[HSE06-D3(BJ)//r2SCAN+rVV10 with a ωB97M-V cluster correction] NH2/NH-terminated β-Si3N4(0001) (6.0 NH2/nm², 6.0 NH/nm²), etch step (*N)2(*NH)Si(SH) + HF(g) + H2O(g) → (*N)2(*NH)SiF + H2O(g) + H2S(g) (HF replacing SH, with H2O as the proton's relay), computational cell spanning 1.50 nm² in the surface plane (remark: r2SCAN+rVV10 missed its lab check on barriers; a barrierless path may exist; a higher saddle may lie on the way): ΔE‡ relative to the adsorbed reactants = 2.04 eV
[HSE06 ΔSCF on r2SCAN+rVV10 geometries] pristine GaAs (110) facet, I atom (bonded to Ga of the surface) of reacted SiH2I2 (split into H2ISi (on As) and I (on Ga)), surface coverage 0.74 nm⁻² (remark: not checked against measurements; other products may be lower): I 3d5/2 binding energy minus that of I bonded to Si in gaseous SiH2I2 = -2.77 eV
[HSE06 ΔSCF on r2SCAN geometries] hexagonal La2O3 in P-3m1, Sr on La's site next to a vacancy of O, charge +1, on the O site with 4 La at 2.37 to 2.45 Å, atom: Sr with 6 O at 2.44 to 2.68 Å, part of the defect (remark: such values missed their lab check, which had only other elements): Sr 3d core-level shift with respect to Sr_La in the -1 charge state = 0.23 eV
[HSE06] near-interface Si vacancy with added H at Si4O5N2 on Si(001), located in Si, interface 1 at a distance of 3.4 Å (remark: one site in one model; this method missed its lab check): isotropic HFCC (29Si) of the atom with the largest spin population, charge state 0 = -263.5 MHz
[PBEsol] hydrogen-terminated silicon (100)-(2×1) with one hydrogen atom at each end of every dimer, band of the symmetric C-H stretch of CH3 bonded to O (2 modes per cell) at the reacting site after the step Si-H* + SiPh(OMe)3 → Si-SiPh(OMe)2* + MeOH, cell covering 1.2 square nanometres (remark: the product may have lower forms): intensity-weighted centroid of the harmonic frequencies = 2886 cm⁻¹
[HSE06] N on O's site with added H near the interface of amorphous SiO2 on amorphous InGaZnO4 (model 2), 3.5 Å into the amorphous InGaZnO4 from interface 2 (remark: one site in one model; the passivant doesn't stay bonded at the defect): net spin magnetic moment in charge state +2 = 0.00 Bohr magnetons
[PBEsol on HSE06 geometries] cubic Y2O3 in Ia-3, vanadium (V, which isn't a vacancy) on Y's site, charge -1, spin 3/2, on the Y site with 6 O at a mean 2.28 Å, about S6 symmetry, nucleus: V with 6 O at 2.27 Å, part of the defect and with the most spin (remark: transition-metal guests' couplings missed their lab check; the orbital term is left out, and may be large): ⁵¹V isotropic HFCC = -97.7 MHz, b(⁵¹V) (A_∥ = a + 2b) = 7.35 MHz
[HSE06 on r2SCAN geometries] amorphous indium-zinc oxide (5:1 In:Zn), In atom (bonded to 6 O; 3.92 Å from the defect) at an O vacancy with one H 2.8 Å away (charge -1; as H on metal; the missing O was bonded to 3 In; the metals nearest to the vacant site are In at 1.5 Å, In at 1.9 Å, In at 2.3 Å, In at 2.8 Å and In at 3.4 Å) (remark: such values missed their lab check, which had only other elements; a learned potential made the glass; metals trap two of the electrons, and in HSE06 such forms are almost never as stable as charge +1): ¹¹⁵In nuclear quadrupole coupling constant (C_Q) = 175 MHz